Calculated properties

DD-PBE0 on HSE06 geometries gives the complex formed by O-site C and Hf-site Mg in monoclinic HfO2 (charge -1, spin 1/2, on the O site with 3 Hf at a mean 2.08 Å, about C1 symmetry, nucleus: O with 1 C at 1.39 Å, 1 Mg at 2.12 Å and 2 Hf at 2.22 to 2.72 Å, 1.39 Å from the atom with the most spin) (remark: this charge is never the stable one) an isotropic ¹⁷O hyperfine coupling a of -13.8 MHz, an axial ¹⁷O hyperfine coupling b (A∥ = a + 2b) of -18.3 MHz, a quadrupole coupling eQVzz/h of ¹⁷O of -8.35 MHz and a net spin on the atom (in its Voronoi cell) of 0.111 electrons.
DD-PBE0 on HSE06 geometries predicts that Al-site Bi in α-Al2O3 (charge -1, spin 1/2, about C3 symmetry, nucleus: O with 4 Al at 1.88 to 2.00 Å, 2.95 Å from the atom with the most spin, mean of 3 alike) has an isotropic ¹⁷O hyperfine coupling a of -53.4 MHz, an axial ¹⁷O hyperfine coupling b (A∥ = a + 2b) of -5.38 MHz, a quadrupole coupling eQVzz/h of ¹⁷O of 2.34 MHz and a net spin on the atom (in its Voronoi cell) of 0.059 electrons.
PBEsol on HSE06 geometries gives F on O's site next to Sc on Zr's site in monoclinic ZrO2 (P21/c) (charge +1, spin 1/2, on the O site with 3 Zr at a mean 2.09 Å, about C1 symmetry, nucleus: O with 3 Zr at 2.04 to 2.22 Å, 2.69 Å from the atom with the most spin) an isotropic ¹⁷O hyperfine coupling a of -7.24 MHz, an axial ¹⁷O hyperfine coupling b (A∥ = a + 2b) of -14.3 MHz, a quadrupole coupling eQVzz/h of ¹⁷O of -1.69 MHz and a net spin on the atom (in its Voronoi cell) of 0.092 electrons.